DFT results

With DD-PBE0 on HSE06 geometries, we obtain for carbon on the oxygen site in ZnO (charge +1, spin 3/2, about C3v symmetry, nucleus: Zn with 4 O at 1.97 Å, 3.24 Å from the atom with the most spin) (remark: this charge is never the stable one; the isotropic part lacks core polarization) an isotropic hyperfine coupling constant of ⁶⁷Zn of -2.03 MHz and a ⁶⁷Zn anisotropic hyperfine constant b (A∥ = a + 2b) of 0.11 MHz.
Calculations on a pair made of nitrogen on the oxygen site and a zinc-site vacancy in ZnGaInO4 (space group P2/m) (Ga and Zn ordered in rows, charge -2, spin 1/2, on the O site with 2 Ga and 2 Zn at a mean 2.03 Å, about Cs symmetry, nucleus: Zn with 1 N at 1.95 Å and 4 O at 2.00 to 2.15 Å, 1.95 Å from the atom with the most spin) with PBEsol on HSE06 geometries (remark: the isotropic part lacks core polarization) yield an isotropic hyperfine coupling constant of ⁶⁷Zn of -28.7 MHz and a ⁶⁷Zn anisotropic hyperfine constant b (A∥ = a + 2b) of -1.88 MHz.